Simulation summary

Q: What does r2SCAN+rVV10//rev-vdW-DF2 give for the reaction SiH3Cl* → SiH3* + Cl* on Si-terminated TaSi2(10-12) (remark: the same calculation in rev-vdW-DF2 missed its lab check; it probably has a faster way to split)?
A: The activation energy from the adsorbed reactant is 0.27 eV and the apparent activation barrier, referenced to the gas-phase reactant is -0.76 eV.

Q: What does DFT-r2SCAN give for an O atom (bonded to 1 In, 1 Ga and 1 Zn; 2.46 Å from the defect) at interstitial H (charge -1; as H on metal; nearest metals Zn at 1.5 Å, Ga at 2.1 Å, In at 2.6 Å, In at 3.2 Å and Ga at 3.5 Å) in amorphous oxide with a metal composition of In:Ga:Zn = 2:1:1 (remark: not checked against measurements; a learned potential made the glass; usually not the lowest form at this charge; without the cell's charged background, about 0.2 eV higher per unit of positive charge; with the core hole its sign may differ)?
A: The O 1s binding energy shift in the initial-state approximation, relative to the O mean in the pristine film is -0.13 eV and the O 1s binding energy shift in the initial-state approximation, relative to the same atom without the defect is -0.19 eV.

Task: estimate the HSE06 on r2SCAN geometries result for an O atom (bonded to 2 In and 1 Zn; 2.81 Å from the defect) at an O vacancy holding one H (charge -1; as H on metal; the missing O was bonded to 1 In, 1 Ga and 2 Zn; nearest metals Ga at 1.7 Å, Zn at 2.0 Å, Zn at 2.4 Å, In at 3.1 Å and Ga at 3.2 Å) in InGaZnO₄ with an amorphous structure (remark: such values missed their lab check; a learned potential made the glass; it may ionize in a larger cell; metals trap two of the electrons, and in HSE06 such forms are almost never as stable as charge +1; the sign means little, as η is near 1).
Answer: ¹⁷O quadrupole coupling C_Q (eQV_zz/h) 5.59 MHz

Task: estimate the transition-state theory on optB88-vdW//r2SCAN+rVV10 result for the reaction O-H* + AlMe2(OiPr) → O-AlMe2* + iPrOH (AlMe2(OiPr) = isopropoxodimethylaluminium) at a full inhibitor layer of acetic acid (bound by AcOH + OH* → C2H3O2* + H2O; 5.4 per nm²), less one molecule per cell, on amorphous Al2O3 with 7.2 OH per nm² (1.11 nm² cell, gas at 10 Pa) (remark: not checked against measurements; one patch of a glass that a learned potential made; the reference layer relaxed to a lower form; the slab has a lower form; with estimated vibrations).
Answer: lg(r_net / s⁻¹) per site, competing pathways excluded, T = 150 °C -6.5, lg(r_net / s⁻¹) per site, competing pathways excluded, T = 250 °C -4.1 and lg(r_net / s⁻¹) per site, competing pathways excluded, T = 350 °C -4.1

Q: What does PBE0-D3(BJ)//ωB97X-D3(BJ) give for the gas-phase dissociation PbMe → Pb + CH3 (remark: not checked against measurements; an atom's spin-orbit lowering may be too small)?
A: The bond cleavage energy at 0 K is 1.59 eV.

Q: What does LAK + Boltzmann transport with a constant mean free path give for Zr₅Sb₃S (P6₃/mcm, #193) (relaxed using the r2SCAN functional) (remark: the same calculation in r2SCAN missed its lab check; a component's sign depends on the scattering that is assumed; so anisotropic that a polycrystal's value can lie far from the mean)?
A: The weak-field ordinary Hall coefficient at 295 K with the magnetic field along the a axis is 2.32 ×10⁻¹⁰ m³/C, the normal Hall coefficient at 295 K in a weak magnetic field parallel to c (negative for n-type conduction) is 17.9 ×10⁻¹⁰ m³/C and the ordinary ⟨R_H⟩ (295 K, B → 0, orientation average) is 7.52 ×10⁻¹⁰ m³/C.

Task: estimate the DFT-r2SCAN result for the S_O-N_O complex in alpha-quartz silica (charge state +1).
Answer: O Bader charge (one atom, 4.5 Å from the defect center) -1.60 e

Task: estimate the HSE06 + Boltzmann transport with a constant mean free path result for YIr4B4 (P42/n) (r2SCAN structure) (remark: not checked against measurements).
Answer: orbital MR (B ⊥ I, Bλ = 100 T nm, three-axis average) 2.3 %, orbital MR (B ⊥ I, Bλ = 1000 T nm, three-axis average) 58 %, orbital Δρ_∥/ρ_0 averaged over three axes at Bℓ = 100 T·nm 1.2 % and orbital Δρ_∥/ρ_0 averaged over three axes at Bℓ = 1000 T·nm 32 %

Q: What does PBE0-D3(BJ) give for the gas-phase reaction Cu(hfac)(C2Me2) → Cu(hfac) + butyne (C2Me2: 2-butyne, butyne: 2-butyne, hfac: hexafluoroacetylacetonato)?
A: The reactant Cu-C distance to the leaving group is 1.939 Å, the total Wiberg-Mayer bond order to the leaving ligand is 0.70, the q_Bader(leaving ligand) in the reactant is 0.02 e and the electronic bond dissociation energy without fragment relaxation is 223 kJ mol⁻¹.

Q: What does transition-state theory on optB88-vdW//r2SCAN+rVV10 give for bis(tert-butylimido)bis(dimethylamido)molybdenum adsorbed on a full inhibitor layer of trimethoxy(propyl)silane (bound by Si(nPr)(OMe)3 → SiC5H13O2* + CH2O* + ½ H2; 2.0 per nm²), less one molecule per cell, on bare tungsten(110) (1.48 nm² surface unit cell, gas-phase pressure of 10 Pa) (remark: not checked against measurements; the reference layer relaxed to a lower form; with estimated vibrations)?
A: The base-10 logarithm of the equilibrium fractional coverage of the intact adsorbate at 250 °C, without reactions is -2.8.

Task: estimate the r2SCAN+rVV10 result for an unsupported (110) slab of rutile TiO₂ (space group P42/mnm) containing 8 cation layers (clean surface) (remark: not checked against measurements).
Answer: surface formation energy (mean of both faces) 0.9 J/m2 and size of the vacuum-level shift from one face to the other 0.00 eV

Q: What does ωB97M-V/SMD//B3LYP-D4 give for the second transition state in the aqueous cleavage of the Si-N bond of Si(OH)3-NHSiF3 (a cluster model of silicon nitride) by F⁻ (3 further explicit waters, etchant at 1 mol/L, associative path; at this point: Si-N breaks)?
A: The Si-N WBO (bond to leaving group) is 0.21, the IAO atomic charge at the Si centre is 1.94 e and the net atomic charge of the leaving N from IAO population analysis is -1.24 e.

Task: estimate the r2SCAN+rVV10 result for the ligand transfer F* + GeCl4 → Cl* + GeFCl3, which hands Cl to a top Ga atom (originally bonded to 3 F and 2 O) on fluorinated β-Ga₂O₃(010) with 11.6 F/nm² (A = 1.37 nm² per surface cell) (remark: the surface is metastable, as it has a lower form).
Answer: r(Cl-Ga) at the TS, bond formed 2.31 Å, r(Ge-F) at the TS, bond formed 1.92 Å, Ge-Cl separation at the saddle point (bond broken in the reaction) 2.53 Å and ω_imag at the TS, lower bound on its absolute value 29 cm-1

Q: What does ωB97M-V/SMD//B3LYP-D4 give for the first transition state (TS1) of aqueous Si–N bond cleavage by H2O, assisted by HF, in the Si(NH₂)₂F-NHSiH₃ cluster model of silicon nitride (3 further explicit waters, etchant at 1 mol/L, associative path; at this point: Si-O forms)?
A: The Si-N WBO (bond to leaving group) is 0.82, the IAO atomic charge at the Si centre is 1.86 e, the net atomic charge of the leaving N from IAO population analysis is -1.20 e and the Wiberg index of the developing Si···O bond is 0.15.

Q: What does HSE06-D3(BJ)//r2SCAN+rVV10 give for the reaction Sc(PMe3)* + PMe3(g) → Sc(PMe3)2* at a top Sc atom (originally bonded to 5 F) on five-coordinate site of ScF₃(100) (A = 1.62 nm² per surface cell) (remark: not checked against measurements; a state may be metastable; includes a rearrangement of the surface)?
A: The ligand uptake energy (negative = exothermic) is 1.02 eV.

Q: What does DFT-r2SCAN give for an O atom (bonded to 1 In and 2 Ga; 3.41 Å from the defect) at an O vacancy holding one H (charge -1; as H on metal; the missing O was bonded to 2 In and 2 Zn; nearest metals Zn at 2.0 Å, Zn at 2.1 Å, In at 2.1 Å, In at 2.3 Å and In at 3.7 Å) in amorphous oxide with a metal composition of In:Ga:Zn = 5:1:6 (remark: not checked against measurements; a learned potential made the glass; metals trap two of the electrons, and in HSE06 such forms are almost never as stable as charge +1; includes a lasting rearrangement of the glass; without the cell's charged background, about 0.2 eV higher per unit of positive charge; with the core hole its sign may differ)?
A: The O 1s binding energy shift in the initial-state approximation, relative to the O mean in the pristine film is -0.06 eV and the O 1s binding energy shift in the initial-state approximation, relative to the same atom without the defect is -0.07 eV.

Task: estimate the rev-vdW-DF2//r2SCAN+rVV10 result for the reaction N(surface) + 1/2 O2(g) → O(surface) + 1/2 N2(g) on initially bare TiN(100), after replacing 8.4 N per nm² by O (0.71 nm² cell) (remark: not checked against measurements).
Answer: integral reaction energy at this coverage, averaged from zero coverage -1.86 eV

Task: estimate the r2SCAN+rVV10 result for P21/c ZrO₂ co-doped with 12.5% Y and 6.25% Ti on the cation sublattice, charge-compensated by vacancies on 3.12% of O sites (σ = 0, single SQS configuration, Zr₂₆Y₄Ti₂O₆₂) (remark: not checked against measurements).
Answer: computed band gap (counting any defect levels) 3.4 eV

Q: What does r2SCAN+rVV10 on rescaled rev-vdW-DF2 geometries give for the B_Si defect 0.4 Å beneath the Sc-terminated (010) surface of ScSi (axes c < a < b) (remark: the same calculation in rev-vdW-DF2 missed its lab check on pure metals; run without spin, though it may be magnetic; reference state: run without spin, though it may be magnetic)?
A: The energy of segregation from the corresponding site 5.4 Å deep to this site (negative if favorable) is -0.06 eV.

Q: What does PBE0-D3(BJ)//ωB97X-D3(BJ) give for the gas-phase reaction SnCl₂ + N₂H₄ → Sn(NH₂NH)Cl + HCl?
A: The molar reaction enthalpy Δ_rH at T = 298 K is 75.5 kJ mol⁻¹.

Task: estimate the optB88-vdW on rev-vdW-DF2 geometries result for an ordered monolayer of the thiol C12H26S (R-SH → RS* + H*, R = dodecyl, H* on a surface anion) on bare monoclinic WO3(001) (1.84 molecules per nm², 1 per cell) (remark: not checked against measurements; protons moved, so the layer isn't quite the equation's product).
Answer: SAM formation energy per molecule vs the unfunctionalized surface and gas-phase precursor (negative if exothermic) -2.20 eV

Task: estimate the LDA on r2SCAN+rVV10 geometries result for an orthorhombic (Pca2_1) Hf₀.₅Zr₀.₅O₂(111) ferroelectric capacitor with Ru(0001) electrodes at zero bias (6 cation planes thick, ordered alloy, hcp Ru strained to fit the film, abrupt single-domain model, polarization counted from cubic fluorite, polarized from bottom to top, with one added O atom in the top electrode, one per 45 Å², neutral cell) (remark: not checked against measurements).
Answer: formation energy of the added O (relative to O2 at 0 K, uncorrected) -0.39 eV

Q: What does HSE06-D3(BJ)//r2SCAN+rVV10 give for the reaction Zr* + 4 F* + 4 HCl(g) → ZrCl4(g) + 4 HF(g) at the added Zr atom (originally bonded to 6 F) on β-ZrF4(100) with one added ZrF4 unit (1.54 nm² cell) (remark: r2SCAN+rVV10 missed its lab check on which materials etch)?
A: The total reaction energy per atom removed is 2.19 eV.

Task: estimate the B3LYP-D4/C-PCM with 12 explicit outer waters result for the water-solvated [Co(NO₃)₂(H₂O)₃] complex (octahedral, quartet, ligand bound by 3 O; ligand, in any protonation state: nitrate).
Answer: average Co–O(ligand) bond length 2.186 Å, ⟨r(Co–OH2)⟩ 2.084 Å, number of H-bonds donated by the solute to the outer waters 6 and H-bond count with outer waters (solute as acceptor) 6

Q: What does LC-ωPBE-D3(BJ)/SMD//B3LYP-D4 give for the aqueous cleavage of the Si-N bond of Si(NH2)2-NH in the ring Si(NH2)2NH(SiH2NH) (a cluster model of silicon nitride) by HF with H3O⁺ (3 additional explicit water molecules, 1 M preassociated etchant, associative pathway) (remark: this method missed its lab check; in ωB97M-V/SMD it lies below a neighboring minimum, so is no barrier from that side)?
A: The Gibbs free energy of the second transition state (H transfer) relative to the separated reactants at 25 °C is -68.6 kJ mol⁻¹.

Task: estimate the DFT-r2SCAN result for Ce_Li in ferroelectric lithium niobate (R3c, #161).
Answer: unpaired-spin count for q = +3 0.0, unpaired-spin count for q = +2 1, unpaired-spin count for q = +1 0.0, unpaired-spin count for q = -1 0.0 and unpaired-spin count for q = -2 1

Task: estimate the HSE06-D3(BJ)//r2SCAN+rVV10 with a ωB97M-V cluster correction result for the etch step (*Si)(*SiH)2SiH + HBr(g) → (*Si)(*SiH)SiHBr + *SiH2 (HBr breaking the Si-Si chain bond) on H-terminated Si(110) (one H per surface Si atom) (1.25 nm² slab model) (remark: r2SCAN+rVV10 missed its lab check on barriers).
Answer: forward barrier from the adsorbed state 1.76 eV, E_TS (relative to separated reactants) 1.61 eV, reverse barrier 1.66 eV and overall energy barrier (largest rise from any state to a later one) 1.76 eV

Q: What does DFT-r2SCAN give for an H atom (of a hydroxyl; nearest O at 0.981 and 1.95 Å; its O has Ga at 1.88 Å (which has 4 O), Zn at 2.04 Å (4 O)) at interstitial H (charge +1; as a hydroxyl; nearest metals Ga at 2.3 Å, Zn at 2.4 Å, Ga at 2.7 Å, Zn at 2.9 Å and Ga at 3.6 Å) in amorphous In-Ga-Zn oxide (In:Ga:Zn = 1:1:2) (remark: such values missed their lab check, which had only other elements; a learned potential made the glass)?
A: The ²H quadrupole coupling C_Q (eQV_zz/h) is 0.246 MHz and the asymmetry parameter η of the electric field gradient tensor is 0.13.

Task: estimate the r2SCAN+rVV10 result for an AbBcA BaCcB-stacked α-In₂Se₃ bilayer with the fourfold-coordinated sides facing outward (at 1 GPa vertical pressure, sites listed from the bottom up, capitals for anions) (remark: not checked against measurements; a layer's own planes slip at some shifts, so it may keep its form only by symmetry).
Answer: highest valence-band energy minus the top-side vacuum energy, at 0.38 of the way from the Γ point to the K point -5.225 eV, VBM weight on layer 1 from the bottom 51 %, VBM weight on layer 2 from the bottom 49 %, Γ-valley conduction band edge E_c relative to the vacuum level on the upper side -4.261 eV, contribution of layer 1 from the bottom to the conduction band minimum 48 % and contribution of layer 2 from the bottom to the conduction band minimum 52 %

Task: estimate the DFT-r2SCAN result for monoclinic ZrO₂, space group P21/c, doped with ytterbium (18.8% of cation sites) and containing 4.69% compensating oxygen vacancies (σ = 0, single SQS configuration, Zr₂₆Yb₆O₆₁) (remark: not checked against measurements; the monoclinic phase is strongly distorted).
Answer: average high-frequency dielectric constant ε_∞ 4.61

Q: What does rev-vdW-DF2 give for SiH₂OH* → SiH₂* + OH* on Si-terminated tetragonal MoSi₂(112) (remark: not checked against measurements)?
A: The surface reaction energy ΔE, each adsorbate in its own cell is -0.33 eV.

Task: estimate the ωB97X-D3(BJ) result for gaseous OsF⁺ (quintet, cation of: osmium monofluoride).
Answer: r(Os-F) 1.798 Å